Computed values

Within DFT (PBE), monoclinic Ag1 Al1 Se1 Te1 in Cc is found to have a m_h* (harmonic average over directions) of 0.269 m_0.
Within DFT (PBEsol), tetragonal Mn2Sb (remark: not the ground state) is found to have a density of states within about 0.4 eV of the Fermi energy of 1.078 states/eV per atom, a DOS spin polarization near E_F of -4.47 % and a max. atomic spin moment m_s of 2.859 μB. Experimentally, Mn2Sb (P4/nmm) has an ordered moment of 2.13 μB (Cu2Sb type, for Mn, M(I) site).
Within PBE+D3(BJ), a sheet of CuInTe2 in P-4m2 (3 layers) is found to have an EA of 4.1 eV.
Within DFT (PBEsol), the (10-10) surface of MgGeN2 in R-3m (3.4 Å film) is found to have a work function of 5.4 eV.
triclinic Hf1 O8 Zr3 in P1 was studied in DFT (PBE), where its volume per atom equals 12 Å³ per atom.
Within vdW-DF-C09, a hcp Ni(0001) slab in P6_3/mmc (8.0 Å film) is found to have a density of states within about 0.2 eV of the Fermi energy of 1.978 states/eV per atom, a DOS spin polarization near E_F of -82.71 % and a max. atomic spin moment m_s of 0.664 μB.
orthorhombic Br2 Cr2 I1 Sb1 in Pmm2 was studied in rev-vdW-DF2, where its unit-cell edge length a equals 3.607 Å, its cell parameter along the b axis equals 5.672 Å, its unit cell dimension c equals 7.786 Å, its density equals 5.342 g/cm3, its mean nearest-neighbor separation equals 2.589 Å and its average layer spacing d_avg equals 7.786 Å.
Within MACE-MPA-0 (machine-learned potential), orthorhombic Co2 Fe2 Ni1 Pt1 in Amm2 (remark: without LO-TO splitting) is found to have a maximum zone-center phonon frequency (no LO-TO splitting) of 233 1/cm.
Within DFT (PBE), monoclinic Cd2 Hg1 S2 Se1 in Cm is found to have a calculated E_g (direct) of 0.511 eV.
Within HSEsol, cubic Al3 B1 N4 in P-43m is found to have a calculated widest band gap in the vicinity of the Fermi level of 4.565 eV and a calculated HOMO-LUMO gap of 4.565 eV.
monoclinic Pb3 S1 Se4 Sn2 in Cm was studied in PET-OMat-S (machine-learned potential), where its highest phonon frequency at q = 0 for the cell used in the calculation equals 169.2 1/cm and its E_mix (ref. Pb3Sn2S5 and Pb3Sn2Se5, both C2/m) equals 3.821 meV atom⁻¹.
A neutral native Si interstitial in α-cristobalite SiO2 in P4_32_12 (24-atom cell, Si-rich) was studied in PW91 (remark: doubtful: it includes the strain energy of another functional's geometry), where its formation energy equals 4.8 eV.
Within vdW-DF, Ga replacing Zn (site 1 of 2) in tetragonal Mg1 O4 Zn3 in I-42m (1 in 12) (remark: doubtful: it includes the strain energy of another functional's geometry) is found to have a ΔE_sub of 0.5 eV.
Within optB86b-vdW, the (010) surface of HfTiSi2 in P21/m (7.4 Å film) is found to have a density of states within about 0.2 eV of the Fermi energy of 0.615 states/eV per atom.
a L12 Pd3Fe(111) slab (4.4 Å film) was studied in DFT (PBEsol), where its work function equals 5.2 eV.
Within BLYP, a rhombohedral Al1 As2 Ga1(11-20) slab in R3m (10.0 Å film) is found to have an EA of 3.8 eV.